Relaxed structures from a DFT study of interstitial B in GaAl3P4 (P-43m)

They can include metastable forms and reference structures, such as a clean host or a free molecule. Learned potentials proposed many of the starting structures, and made any amorphous part.

A periodic cell (Al18BGa6P24, atomic moments summing to 0.3 μB), relaxed in r2SCAN with forces of up to 0.24 eV/Å left:
49
Lattice="-5.4726 -5.4726 5.4726 -5.4726 5.4726 5.4726 -5.4726 0 -10.9453" pbc="T T T"
P -6.778 1.302 -6.947
P -9.628 -1.398 -6.787
Ga -5.425 -0.005 -5.556
Al -8.08 -2.689 -5.528
Ga -10.959 0.007 -5.456
Al -8.061 2.668 -5.507
P -9.299 -4.175 -4.212
P -9.53 1.383 -4.158
P -12.285 -1.404 -4.123
P -6.775 -1.32 -4.141
Al -10.858 -2.846 -2.877
Al -5.488 -2.738 -2.753
Al -8.186 0.007 -2.777
Al -2.895 -0.012 -2.789
Al -10.882 2.782 -2.818
Al -13.589 0 -2.745
P -9.55 -1.411 -1.462
P -12.216 1.4 -1.433
P -6.844 1.377 -1.374
P -9.513 4.109 -1.42
P -6.822 -4.077 -1.333
P -4.172 -1.372 -1.338
P -14.831 -1.314 -1.269
Ga -10.9 -0.022 -0.064
Al -8.208 -2.712 -0.014
B -15.316 0.01 -0.008
Ga -5.521 0.028 0.048
Ga -0.84 0.02 -0.01
Al -8.207 2.732 0.003
P -9.617 -4.08 1.298
P -12.235 -1.39 1.338
P -6.868 -1.364 1.408
P -9.576 1.363 1.353
P -6.895 4.105 1.434
P -1.661 -1.51 1.474
P -4.189 1.436 1.46
Al -10.924 -2.738 2.738
Al -13.551 -0.019 2.742
Al -5.523 -2.766 2.796
Al -8.228 0.022 2.764
Al -2.867 0.001 2.798
Al -5.489 2.847 2.889
P -7.204 -3.952 4.006
P -9.661 -1.297 4.129
P -6.881 1.393 4.158
Al -8.367 -2.631 5.536
Ga -11.028 0.003 5.532
Al -8.383 2.639 5.5
P -9.658 1.286 6.929

A periodic cell (Al18BGa6P24, atomic moments summing to 0.5 μB), relaxed in r2SCAN with forces of up to 0.13 eV/Å left:
49
Lattice="-5.4726 -5.4726 5.4726 -5.4726 5.4726 5.4726 -5.4726 0 -10.9453" pbc="T T T"
P -6.887 1.359 -6.869
Al -8.21 -2.79 -5.508
Ga -5.548 0.021 -5.495
Al -8.239 2.7 -5.492
P -9.586 -4.145 -4.137
P -6.826 -1.445 -4.148
P -9.58 1.275 -4.128
P -4.132 1.32 -4.095
Al -10.967 -2.788 -2.772
Al -8.2 -0.141 -2.753
Al -10.933 2.697 -2.776
Al -2.744 -0.046 -2.714
P -7.327 2.056 -1.856
P -4.014 -1.527 -1.387
P -9.6 -1.447 -1.382
P -12.326 1.353 -1.442
P -9.674 4.169 -1.383
B -6.673 0.518 -1.24
Ga -10.947 0.019 -0.104
Al -8.217 -2.799 -0.005
Ga -5.392 -0.29 0.058
Al -8.341 2.896 0.07
P -12.312 -1.306 1.241
P -9.558 1.323 1.318
P -4.123 1.275 1.337
P -6.846 -1.523 1.435
P -6.83 4.092 1.379
Al -10.873 -2.587 2.588
Al -13.689 -0.02 2.704
Al -8.182 -0.048 2.704
Al -2.742 -0.049 2.714
Al -10.931 2.673 2.713
Al -5.472 2.66 2.705
Al -5.461 -2.845 2.769
P -6.849 -4.178 4.122
P -9.556 -1.387 4.094
P -4.094 -1.434 4.072
P -12.319 1.326 4.083
P -6.81 1.279 4.073
P -4.121 4.05 4.069
Ga -5.462 -0.074 5.44
Al -8.23 -2.812 5.461
Ga -10.945 -0.029 5.454
Al -8.149 2.624 5.463
Ga -5.478 5.4 5.462
P -6.858 -1.429 6.805
P -9.565 1.308 6.829
P -6.843 4.046 6.825
Al -8.208 -0.067 8.181

A periodic cell (Al18BGa6P24, charge +3), relaxed in r2SCAN with forces of up to 0.17 eV/Å left:
49
Lattice="-5.4726 -5.4726 5.4726 -5.4726 5.4726 5.4726 -5.4726 0 -10.9453" pbc="T T T"
P -6.788 -1.31 -9.534
Al -8.194 0.038 -8.179
P -9.537 -1.343 -6.847
P -6.803 1.444 -6.747
Al -8.187 -2.669 -5.466
Ga -10.895 0.009 -5.487
Ga -5.307 -0.029 -5.523
Al -8.275 2.935 -5.526
Ga -10.943 -5.375 -5.442
P -9.505 -4.071 -4.075
P -12.287 -1.319 -4.102
P -6.794 -1.252 -4.061
P -9.46 1.424 -4.077
Al -6.708 1.498 -4.046
Al -10.899 -2.68 -2.746
Al -5.401 -2.668 -2.679
Al -13.634 0.076 -2.745
Al -2.716 0.072 -2.664
Al -10.92 2.782 -2.691
Al -8.23 -0.004 -2.582
P -6.61 1.589 -1.49
P -9.47 4.126 -1.372
P -6.816 -4.033 -1.331
P -9.573 -1.344 -1.296
P -4.028 -1.33 -1.336
P -12.268 1.392 -1.306
Ga -5.357 0.058 -0.008
Al -8.116 2.804 0.025
Al -8.168 -2.656 0.06
Ga -10.883 0.047 0.069
P -6.792 -1.267 1.353
P -9.517 1.438 1.381
P -4.058 1.45 1.397
P -6.827 4.197 1.391
P -9.651 -3.867 1.581
P -12.108 -1.449 1.565
Al -5.432 -2.695 2.698
B -10.842 -2.616 2.822
Al -8.2 0.017 2.751
Al -13.6 0.06 2.778
Al -5.481 2.775 2.752
P -9.679 -1.447 3.974
P -6.807 -4.015 4.108
P -6.816 1.388 4.137
Al -8.211 -2.68 5.444
Ga -10.91 0.011 5.442
Al -8.149 2.773 5.512
P -9.538 1.39 6.815
P -9.598 -1.24 9.557

A periodic cell (Al18BGa6P24, atomic moments summing to 0.4 μB), relaxed in r2SCAN with forces of up to 0.27 eV/Å left:
49
Lattice="-5.4726 -5.4726 5.4726 -5.4726 5.4726 5.4726 -5.4726 0 -10.9453" pbc="T T T"
P -6.912 1.269 -6.789
Al -8.385 -2.615 -5.511
Al -8.272 2.698 -5.483
Ga -5.508 -0.018 -5.418
Ga -10.965 -0.03 -4.692
P -9.647 -4.087 -4.129
P -6.921 -1.369 -4.098
P -12.451 -1.533 -3.836
P -9.499 1.485 -3.827
Al -2.712 -0.003 -2.8
Al -10.986 -2.85 -2.616
Al -8.171 -0.012 -2.626
Al -11.016 2.822 -2.649
P -4.041 -1.43 -1.457
P -9.639 -1.375 -1.362
P -12.452 1.444 -1.368
P -6.773 1.37 -1.362
P -9.602 4.163 -1.352
Al -8.225 -2.757 -0.068
Ga -5.378 -0.03 -0.067
Al -8.208 2.744 -0.063
Ga -11.048 0.035 -0.046
Ga -0.035 -0.005 -0.044
P -6.82 -1.396 1.228
P -4.017 1.399 1.231
P -6.829 4.152 1.246
P -9.578 -4.101 1.341
P -12.358 -1.383 1.327
P -9.633 1.39 1.25
Al -5.458 -2.802 2.539
Al -8.227 -0.015 2.53
Al -5.423 2.786 2.534
Al -2.715 -0.003 2.607
Al -10.94 -2.73 2.688
Al -13.724 0.005 2.675
Al -10.966 2.727 2.668
P -4.242 -1.288 3.838
P -6.763 1.319 3.751
P -6.801 -4.096 4.009
P -9.534 -1.343 3.986
P -12.337 1.367 4.014
P -4.173 4.062 4.098
B -5.637 -0.092 4.311
Al -8.129 -2.674 5.35
Ga -10.934 -0.001 5.332
Al -8.099 2.622 5.32
P -9.521 1.302 6.697
P -6.842 4.053 6.754
Al -8.318 0.003 8.262

A periodic cell (Al18BGa6P24, atomic moments summing to 0.4 μB), relaxed in r2SCAN with forces of up to 0.14 eV/Å left:
49
Lattice="-5.4726 -5.4726 5.4726 -5.4726 5.4726 5.4726 -5.4726 0 -10.9453" pbc="T T T"
P -6.844 1.288 -6.722
Al -8.231 -2.676 -5.458
Ga -5.48 -0.056 -5.397
Al -8.228 2.762 -5.448
P -9.606 -4.057 -4.089
P -9.613 1.387 -4.13
P -4.116 1.378 -4.091
P -6.86 -1.381 -4.045
P -12.81 -1.867 -3.353
Al -8.244 0.031 -2.754
Al -5.47 -2.736 -2.721
Al -2.74 0.02 -2.733
Al -5.498 2.748 -2.742
Al -10.959 2.76 -2.749
Al -13.802 0.11 -2.572
Al -10.863 -2.845 -2.516
P -6.859 -4.079 -1.371
P -4.109 -1.355 -1.374
P -6.867 1.375 -1.38
P -9.59 4.116 -1.372
P -9.565 -1.326 -1.322
P -12.324 1.424 -1.337
Al -8.21 -2.725 0.023
Ga -10.967 0.03 0.017
Ga -5.487 0.006 -0.008
Al -8.212 2.759 -0.017
Ga -0.064 0.029 0.061
P -4.111 1.396 1.302
P -6.856 4.16 1.327
P -6.847 -1.357 1.366
P -1.403 -1.355 1.382
P -12.331 -1.338 1.375
P -9.58 1.395 1.355
Al -5.468 -2.714 2.721
Al -13.702 0.027 2.738
Al -8.21 0.039 2.712
Al -2.729 0.05 2.708
Al -5.455 2.822 2.659
P -4.059 -1.345 4.029
P -6.846 1.493 3.977
P -6.829 -4.092 4.091
P -9.607 -1.323 4.059
P -4.195 4.151 4.188
Ga -5.438 0.127 5.251
Al -8.205 -2.679 5.384
Ga -10.956 0.028 5.445
Al -8.198 2.759 5.444
B -6.709 -1.148 6.089
P -9.562 1.376 6.815

A periodic cell (Al36BGa12P48, atomic moments summing to 0.3 μB), relaxed in r2SCAN:
97
Lattice="5.4726 10.9453 5.4726 5.4726 5.4726 -10.9453 -5.4726 10.9453 -5.4726" pbc="T T T"
Al 0.043 13.66 -13.68
P 1.387 15.032 -12.3
P 4.083 17.775 -12.305
Al 2.915 8.327 -10.979
Al 2.758 13.666 -10.936
Ga 0.024 16.405 -10.93
Ga 5.466 16.412 -10.937
Al 2.738 19.151 -10.927
Ga 5.464 21.813 -10.867
P 4.206 9.663 -9.564
P 1.365 12.308 -9.586
P -1.391 15.042 -9.617
P 4.098 15.053 -9.555
P 1.347 17.797 -9.584
P 6.837 17.777 -9.556
P 4.093 20.45 -9.48
Al 5.501 8.222 -8.194
Al 2.749 10.959 -8.216
Al -0.053 13.654 -8.246
Al 5.478 13.722 -8.168
Al 2.639 16.375 -8.24
Al 2.72 21.898 -8.21
Al 2.879 5.458 -8.139
Al 5.446 19.033 -8.089
P 1.367 9.569 -6.872
P -1.397 12.286 -6.868
P 1.275 15.022 -6.87
P 7.1 14.98 -6.926
P 1.339 20.552 -6.862
P 4.115 23.257 -6.862
P 4.161 6.861 -6.786
P 6.861 9.592 -6.828
P 4.088 12.344 -6.832
P 3.888 17.679 -6.757
P 6.85 20.493 -6.831
Al 2.729 8.22 -5.475
Ga -5.43 10.949 -5.482
Ga -0.037 10.898 -5.5
Ga 5.469 10.962 -5.478
Al 2.584 13.61 -5.506
Al 8.322 13.617 -5.456
Al -2.737 13.67 -5.489
Ga -0.044 16.418 -5.477
Al 2.644 19.171 -5.455
Ga 5.474 21.879 -5.481
Ga 6.278 16.489 -5.4
B 4.342 16.526 -5.299
P 3.823 15.074 -4.188
P 1.359 6.844 -4.122
P -1.393 9.542 -4.12
P 4.09 9.599 -4.113
P -4.088 12.319 -4.092
P 1.285 12.257 -4.101
P 6.839 12.35 -4.12
P -1.387 15.034 -4.107
P 9.639 15.041 -4.102
P 1.29 17.801 -4.092
P 4.104 20.491 -4.135
P 7.215 17.979 -3.972
Al 5.416 13.785 -2.857
Al 0.053 2.758 -2.766
Al 2.74 5.477 -2.766
Al 5.487 19.123 -2.787
Al 2.73 21.863 -2.773
Al -0.004 8.206 -2.746
Al 5.454 8.224 -2.747
Al -2.735 10.923 -2.736
Al 2.717 10.955 -2.745
Al -0.027 13.669 -2.726
Al -2.724 16.421 -2.731
Al 2.626 16.429 -2.717
Al -0.043 19.164 -2.732
P 1.395 4.126 -1.377
P -1.357 6.834 -1.374
P 4.087 6.852 -1.393
P 1.36 9.58 -1.373
P 4.082 12.393 -1.444
P 6.831 15.071 -1.432
P 4.103 17.764 -1.426
P 1.372 20.502 -1.388
P 1.325 15.027 -1.333
P -1.315 17.717 -1.345
Ga 5.466 11.014 -0.075
Al 8.197 13.685 -0.055
Ga 0.076 5.539 0.004
Al 2.75 8.236 -0.011
Al 2.724 13.681 0.005
Ga 5.47 16.421 -0.028
Al 2.739 19.116 -0.03
P 4.15 9.615 1.299
P 6.858 12.32 1.328
P 1.406 6.902 1.401
P 4.119 15.043 1.353
P 1.39 17.754 1.37
Al 2.85 10.979 2.668
Al 2.751 16.389 2.738
P 4.175 12.341 4.078

A periodic cell (Al36BGa12P48, atomic moments summing to 0.3 μB), relaxed in r2SCAN with forces of up to 0.14 eV/Å left:
97
Lattice="5.4726 10.9453 5.4726 5.4726 5.4726 -10.9453 -5.4726 10.9453 -5.4726" pbc="T T T"
P 1.378 17.746 -15.025
Al 0.016 13.673 -13.686
Al 2.752 16.389 -13.66
Al 2.746 21.871 -13.67
Al 2.648 10.976 -13.532
P 1.365 15.04 -12.295
P 4.117 17.776 -12.297
P 4.088 12.335 -12.243
Ga 5.476 10.942 -10.904
Al 2.718 13.698 -10.889
Ga -0.018 16.418 -10.944
Ga 5.485 16.46 -10.873
Al 2.737 19.145 -10.945
P 4.096 9.557 -9.575
P 1.337 12.316 -9.557
P 6.857 12.312 -9.554
P -1.418 15.065 -9.584
P 1.359 17.786 -9.577
P 4.104 20.523 -9.579
P 4.105 15.06 -9.545
Al 5.458 8.174 -8.209
Al 2.713 10.917 -8.214
Al -0.046 13.68 -8.215
Al 5.469 13.668 -8.198
Al 2.718 16.416 -8.2
Al 5.468 19.171 -8.198
Al 2.725 21.894 -8.226
P 6.837 9.541 -6.86
P 4.087 12.28 -6.867
P 1.337 15.038 -6.862
P 4.09 17.793 -6.856
P 1.363 20.533 -6.851
P 4.036 23.328 -6.862
P 4.066 6.822 -6.845
P 1.349 9.549 -6.842
P -1.382 12.305 -6.827
P 6.846 15.035 -6.85
P 9.602 17.696 -6.77
P 6.759 20.546 -6.773
Al 2.696 8.175 -5.465
Ga -0.001 10.93 -5.463
Ga 5.449 10.89 -5.504
Al 2.711 13.651 -5.522
Al 8.212 13.657 -5.492
Ga 0.013 16.399 -5.452
Ga 5.468 16.413 -5.505
Al 2.727 19.157 -5.489
Al 8.216 19.156 -5.502
Ga 5.392 21.954 -5.466
Al -2.717 13.653 -5.416
Ga -0.025 5.428 -4.652
P 6.833 12.257 -4.172
P 4.08 15.018 -4.19
P 6.853 17.798 -4.166
P -1.349 9.543 -4.087
P 4.075 9.554 -4.102
P 1.374 12.304 -4.102
P -1.345 15.032 -4.073
P 9.617 15.006 -4.141
P 1.368 17.78 -4.127
P 4.071 20.553 -4.13
P 1.455 6.958 -3.817
Al 5.449 13.632 -2.859
Al 8.261 16.429 -2.855
Al 2.728 16.374 -2.814
Al 5.492 19.195 -2.836
Al 5.471 8.209 -2.735
Al 2.745 10.956 -2.717
Al 0.029 13.668 -2.706
Al 0.027 19.136 -2.735
Al 2.732 21.896 -2.741
Al 0.032 2.641 -2.588
Al 2.798 5.454 -2.612
Al -0.013 8.294 -2.583
P 6.78 15.105 -1.637
P 4.201 17.706 -1.584
P 4.124 12.344 -1.371
P 1.403 15.056 -1.357
P -1.352 17.774 -1.377
P 1.461 20.445 -1.376
P 1.389 4.084 -1.298
P 4.145 6.854 -1.313
P 1.392 9.64 -1.282
B 5.386 16.287 -1.113
Al 8.102 13.786 -0.056
Al 2.754 8.216 0.038
Ga 5.475 10.957 0.001
Al 2.787 13.72 0.019
Ga 0.014 16.411 0.005
Al 2.862 19.042 -0.026
Ga 0.078 21.799 0.005
P 4.131 9.584 1.389
P 1.404 12.354 1.405
P 6.833 12.352 1.367
P 1.406 17.772 1.37
P 3.962 14.908 1.731
Al 2.75 10.935 2.75

A periodic cell (Al18BGa6P24, charge -1), relaxed in r2SCAN with forces of up to 0.21 eV/Å left:
49
Lattice="-5.4726 -5.4726 5.4726 -5.4726 5.4726 5.4726 -5.4726 0 -10.9453" pbc="T T T"
Al -8.14 0.066 -8.246
P -9.346 3.666 -7.052
P -9.52 -1.263 -6.892
P -6.679 1.33 -6.877
Al -8.144 -2.59 -5.483
Ga -5.323 0.005 -5.48
Al -8.077 2.567 -5.468
Ga -10.973 -0.048 -5.443
P -9.643 -3.899 -4.264
P -6.751 -1.274 -4.103
P -9.55 1.337 -4.096
P -12.419 -1.205 -3.994
P -12.373 3.924 -4.039
Al -10.984 -2.612 -2.81
Al -8.166 0.021 -2.725
Al -2.584 0.073 -2.654
Al -10.935 2.643 -2.692
P -6.866 -4.087 -1.47
P -4.015 -1.387 -1.413
P -9.552 -1.348 -1.387
P -6.785 1.399 -1.396
P -9.52 4.098 -1.436
P -12.324 1.394 -1.29
Ga -5.403 -0.011 -0.098
Al -8.168 -2.704 -0.043
Ga -10.939 -0.006 -0.016
Al -8.165 2.758 -0.03
P -4.03 1.339 1.241
P -12.316 -1.374 1.334
P -6.827 -1.284 1.279
P -9.561 1.391 1.317
P -9.459 -4.074 1.396
P -6.808 4.108 1.375
Al -13.758 0.066 2.581
Al -5.464 2.58 2.613
Al -10.909 -2.709 2.706
Al -5.457 -2.592 2.677
Al -8.209 0.021 2.683
Al -10.904 2.764 2.689
P -9.568 -1.33 4.064
P -6.838 1.335 4.073
P -6.705 -3.875 4.161
B -4.943 -4.357 4.917
Ga -10.982 0.006 5.413
Ga -5.362 4.68 5.361
Al -8.144 -2.591 5.511
Al -8.24 2.631 5.469
P -9.686 1.388 6.817
Al -8.914 0.476 8.884

A periodic cell (Al18BGa6P24, charge -2, atomic moments summing to 0.4 μB), relaxed in r2SCAN with forces of up to 0.30 eV/Å left:
49
Lattice="-5.4726 -5.4726 5.4726 -5.4726 5.4726 5.4726 -5.4726 0 -10.9453" pbc="T T T"
Ga -5.48 0.032 -10.839
P -6.847 -1.361 -9.495
Al -8.212 0.115 -8.166
P -9.561 -1.379 -6.833
P -6.773 1.324 -6.73
Al -8.219 -2.765 -5.467
Ga -5.414 -0.057 -5.412
Al -8.167 2.747 -5.438
P -9.62 1.389 -4.157
P -6.835 -1.432 -4.104
P -12.268 -1.327 -4.065
P -9.564 -4.088 -4.02
P -4.096 1.326 -4.028
Al -8.33 -0.075 -2.865
Al -10.978 -2.75 -2.68
Al -13.659 -0.007 -2.691
Al -2.692 0.021 -2.662
Al -10.912 2.745 -2.698
Al -5.446 2.691 -2.637
P -6.998 1.243 -1.564
P -4.054 -1.501 -1.433
P -9.576 -1.411 -1.354
P -12.284 1.361 -1.341
P -9.49 4.047 -1.298
P -15.014 -1.27 -1.229
Ga -5.73 -0.346 -0.312
Al -8.238 -2.811 0.031
Ga -10.916 -0.03 0.017
Al -8.012 2.657 0.056
P -5.039 1.567 0.595
P -9.521 1.329 1.345
P -6.898 -1.482 1.397
P -12.267 -1.382 1.432
P -6.783 4.128 1.476
B -3.72 1.664 1.871
Al -10.92 2.651 2.706
Al -5.487 -2.772 2.801
Al -13.665 -0.027 2.779
Al -8.173 0.004 2.755
Al -5.252 2.763 2.796
P -12.29 1.339 4.135
P -6.79 1.401 4.083
P -6.878 -4.07 4.24
P -9.514 -1.372 4.152
Ga -5.48 0.003 5.448
Ga -10.911 -0.026 5.52
Al -8.157 2.709 5.512
Al -8.282 -2.765 5.709
P -9.555 1.371 6.89

A periodic cell (Al36BGa12P48, charge +1), relaxed in r2SCAN:
97
Lattice="5.4726 10.9453 5.4726 5.4726 5.4726 -10.9453 -5.4726 10.9453 -5.4726" pbc="T T T"
Al 2.73 10.955 -13.669
Al -0.001 13.684 -13.682
P 1.384 15.053 -12.34
P 4.097 23.285 -12.285
Ga -0.019 10.993 -10.959
Al 2.752 13.67 -10.968
Ga 0.015 16.41 -10.951
Al 2.729 19.146 -10.956
Ga 5.471 21.896 -10.934
P 4.116 9.537 -9.603
P 1.403 12.307 -9.594
P 6.847 12.304 -9.564
P -1.335 15.036 -9.574
P 4.091 15.043 -9.589
P 1.374 17.784 -9.578
P 6.776 17.799 -9.606
P 4.079 20.533 -9.587
Al 5.496 8.106 -8.31
Al 8.081 16.391 -8.276
Al -0.01 8.214 -8.191
Al 2.752 10.914 -8.225
Al -2.593 11.004 -8.238
Al 0.088 13.71 -8.219
Al 5.441 13.657 -8.225
Al 2.747 16.422 -8.209
Al 0.005 19.14 -8.202
Al 5.435 19.167 -8.211
Al 2.712 21.881 -8.207
P 9.304 17.91 -6.957
P 4.116 6.804 -6.883
P 6.837 9.511 -6.911
P -1.246 12.336 -6.854
P 4.091 12.289 -6.853
P 6.779 20.576 -6.861
P 4.073 23.282 -6.853
P 1.396 9.552 -6.846
P 6.782 15.032 -6.846
P 1.402 15.082 -6.809
P 4.086 17.801 -6.835
P 1.36 20.517 -6.828
Al 2.752 8.165 -5.487
B -4.413 10.937 -5.465
Ga 0.078 10.941 -5.463
Ga 5.429 10.856 -5.517
Al 8.052 13.575 -5.486
Al -2.57 13.735 -5.514
Al 2.753 13.674 -5.468
Ga 5.438 16.419 -5.468
Al 2.734 19.17 -5.454
Al 8.081 19.235 -5.454
Al 2.73 2.736 -5.444
Ga -0.024 5.438 -5.411
Al -2.599 8.164 -5.402
Ga 10.053 16.388 -5.443
Ga 0.048 16.473 -5.431
P -3.859 12.238 -4.204
P 1.407 6.794 -4.099
P -1.247 9.546 -4.075
P 4.088 9.528 -4.105
P 6.746 12.223 -4.106
P 1.408 12.314 -4.079
P 4.095 15.047 -4.09
P -1.306 15.089 -4.076
P 6.803 17.788 -4.092
P 4.137 20.529 -4.126
P 9.26 14.883 -3.953
P 1.383 17.861 -4.019
Al 0.016 2.725 -2.706
Al 2.775 5.446 -2.719
Al 0.085 8.166 -2.706
Al -2.605 10.88 -2.704
Al 2.753 10.918 -2.723
Al 0.034 13.682 -2.723
Al 5.441 13.653 -2.728
Al -2.723 16.419 -2.73
Al 2.738 16.419 -2.715
Al 8.068 16.419 -2.639
Al 0.021 19.244 -2.622
P -1.342 6.83 -1.375
P -1.347 12.324 -1.362
P 4.135 17.753 -1.355
P 1.4 4.079 -1.344
P 4.119 6.839 -1.346
P 1.404 9.562 -1.334
P 4.092 12.299 -1.344
P 6.772 15.01 -1.304
P 1.376 15.058 -1.348
P 1.616 20.61 -1.278
Ga 0.017 5.459 0.004
Al 2.767 8.198 0.04
Ga -0.01 10.925 -0.012
Ga 5.477 10.942 0.02
Al 2.727 13.672 0.015
P 4.114 9.593 1.42
P 6.853 12.296 1.409
P 4.081 15.023 1.417
P 1.377 17.81 1.364

A periodic cell (Al36BGa12P48, charge +1), relaxed in r2SCAN:
97
Lattice="5.4726 10.9453 5.4726 5.4726 5.4726 -10.9453 -5.4726 10.9453 -5.4726" pbc="T T T"
P 1.377 17.749 -15.024
Al 0.015 13.668 -13.678
Al 2.747 16.387 -13.663
Al 2.737 21.87 -13.674
Al 2.649 10.972 -13.545
P 4.089 12.327 -12.252
P 1.364 15.036 -12.298
P 4.112 17.773 -12.3
Ga 5.474 10.939 -10.907
Ga -0.07 11.001 -10.928
Al 2.718 13.692 -10.895
Ga -0.014 16.415 -10.948
Ga 5.476 16.454 -10.879
Al 2.732 19.143 -10.95
P 4.094 9.555 -9.577
P 1.34 12.314 -9.555
P 6.852 12.309 -9.56
P -1.414 15.065 -9.583
P 4.102 15.055 -9.551
P 1.356 17.783 -9.583
P 4.099 20.524 -9.586
P 6.866 17.819 -9.539
Al 5.459 8.178 -8.21
Al 2.714 10.915 -8.218
Al -0.045 13.675 -8.214
Al 5.464 13.662 -8.208
Al 2.711 16.411 -8.211
Al -0.001 19.149 -8.21
Al 5.461 19.174 -8.204
Al 2.727 21.889 -8.22
P 4.064 6.816 -6.852
P 6.833 9.546 -6.856
P 4.088 12.277 -6.869
P 1.332 15.04 -6.864
P 6.844 15.029 -6.861
P 4.083 17.792 -6.868
P 1.361 20.529 -6.853
P 4.037 23.319 -6.852
P 1.342 9.544 -6.847
P -1.387 12.304 -6.829
P 9.599 17.7 -6.78
P 6.76 20.543 -6.781
Al -2.631 8.107 -5.472
Al 2.717 8.193 -5.474
Ga -5.404 10.865 -5.458
Ga -0.006 10.931 -5.47
Ga 5.45 10.9 -5.501
Al 2.696 13.637 -5.537
Al 8.21 13.66 -5.497
Ga 5.463 16.409 -5.537
Al 2.726 19.154 -5.495
Al 8.223 19.162 -5.512
Al -2.722 13.654 -5.421
Ga 0.013 16.393 -5.447
Ga 0.007 5.464 -4.579
P 6.841 12.267 -4.16
P 4.073 15.015 -4.216
P 6.849 17.791 -4.196
P -1.345 9.542 -4.089
P 4.083 9.56 -4.101
P 1.367 12.299 -4.107
P -1.352 15.032 -4.076
P 9.609 15 -4.132
P 1.366 17.791 -4.12
P 4.064 20.543 -4.123
P 1.496 6.983 -3.801
Al 5.416 13.62 -2.891
Al 2.704 16.349 -2.855
Al 8.257 16.45 -2.88
Al 5.516 19.192 -2.868
Al 2.737 10.951 -2.725
Al 0.015 13.66 -2.717
Al 0.016 19.141 -2.729
Al 2.728 21.892 -2.733
Al 0.031 2.64 -2.602
Al 2.815 5.445 -2.598
Al -0.016 8.299 -2.577
P 6.762 15.109 -1.625
P 4.205 17.687 -1.584
P 4.12 12.339 -1.379
P 1.395 15.052 -1.369
P -1.361 17.773 -1.38
P 1.449 20.445 -1.366
P 1.382 4.082 -1.307
P 4.151 6.856 -1.305
P 1.393 9.64 -1.281
B 5.49 16.393 -1.057
Al 2.751 8.213 0.038
Ga 5.473 10.949 -0.004
Al 2.753 13.689 0.006
Al 8.114 13.766 -0.027
Ga 0.005 16.41 -0.003
P 4.129 9.582 1.385
P 6.828 12.338 1.367
P 1.395 17.764 1.368
P 3.969 14.913 1.677
Al 2.75 10.932 2.744

A periodic cell (Al18BGa6P24, charge -1), relaxed in r2SCAN with forces of up to 0.30 eV/Å left:
49
Lattice="-5.4726 -5.4726 5.4726 -5.4726 5.4726 5.4726 -5.4726 0 -10.9453" pbc="T T T"
P -6.91 1.252 -6.782
Al -8.394 -2.613 -5.509
Al -8.27 2.708 -5.501
Ga -5.514 -0.043 -5.423
Ga -11.071 -0.103 -4.728
P -9.646 -4.091 -4.121
P -6.924 -1.383 -4.085
P -4.108 1.352 -4.13
P -9.549 1.438 -3.925
P -12.501 -1.594 -3.705
Al -2.705 0 -2.777
Al -11.017 2.798 -2.682
Al -10.961 -2.87 -2.577
Al -8.193 0.003 -2.649
P -4.05 -1.425 -1.442
P -12.447 1.446 -1.351
P -6.785 1.362 -1.363
P -9.603 4.138 -1.37
P -9.629 -1.368 -1.344
Al -8.22 -2.756 -0.053
Al -8.201 2.747 -0.059
Ga -11.046 0.035 -0.026
Ga -5.337 0.009 -0.003
Ga -0.075 -0.003 -0.018
P -6.812 -1.397 1.225
P -3.929 1.485 1.157
P -12.363 -1.394 1.34
P -9.628 1.403 1.253
P -6.826 4.119 1.291
Al -5.42 -2.795 2.537
Al -8.211 0 2.544
Al -5.376 2.702 2.537
Al -2.814 0.041 2.606
Al -10.936 -2.745 2.7
Al -13.722 0.004 2.685
Al -10.962 2.722 2.689
P -6.744 1.283 3.805
P -4.286 -1.274 3.903
P -6.767 -4.087 3.988
P -9.562 -1.315 3.955
P -12.338 1.354 4.037
P -4.2 4.076 4.116
B -6.066 -0.494 4.307
Al -7.525 -2.034 4.946
Al -8.092 2.623 5.313
Ga -10.934 -0.032 5.362
P -9.499 1.291 6.689
P -6.889 4.065 6.793
Al -8.33 0.011 8.292

A periodic cell (Al18BGa6P24, charge -1), relaxed in r2SCAN with forces of up to 0.27 eV/Å left:
49
Lattice="-5.4726 -5.4726 5.4726 -5.4726 5.4726 5.4726 -5.4726 0 -10.9453" pbc="T T T"
B -5.97 0.531 -9.848
P -6.742 -1.251 -9.441
Al -8.255 -0.042 -8.127
P -6.935 1.398 -6.78
Ga -5.583 -0.019 -5.489
Al -8.346 -2.858 -5.387
Al -8.253 2.774 -5.402
P -4.197 1.372 -4.2
P -12.24 -1.393 -4.101
P -6.921 -1.426 -4.099
P -9.619 1.375 -4.081
P -9.705 -4.184 -3.867
Al -2.814 -0.041 -2.958
Al -5.476 -2.734 -2.744
Al -8.232 0.004 -2.737
Al -10.969 2.717 -2.664
Al -10.956 -2.692 -2.601
P -6.819 -4.086 -1.356
P -4.056 -1.357 -1.435
P -6.835 1.396 -1.436
P -9.573 -1.308 -1.301
P -12.381 1.346 -1.336
P -9.604 4.073 -1.305
Ga -5.45 0.026 -0.109
Al -8.206 -2.725 0
Ga -10.97 0.029 0.043
Al -8.187 2.709 -0.005
P -6.828 -1.279 1.271
P -4.066 1.262 1.327
P -6.779 4.1 1.279
P -12.343 -1.332 1.412
P -9.571 1.382 1.382
Al -5.426 -2.641 2.554
Al -5.429 2.671 2.601
Al -10.894 -2.668 2.743
Al -13.692 -0.018 2.841
Al -8.228 -0.023 2.755
P -7.038 -3.92 3.619
P -9.452 -1.455 4.129
P -4.152 -1.443 4.147
P -6.798 1.393 4.061
Ga -10.819 -0.014 5.356
Al -8.069 2.85 5.444
Ga -5.479 -0.002 5.458
Al -7.465 -3.469 5.913
P -9.476 1.433 6.761
Al -8.159 -0.008 8.111
P -9.509 -1.455 9.4
Ga -11.031 0.115 10.121
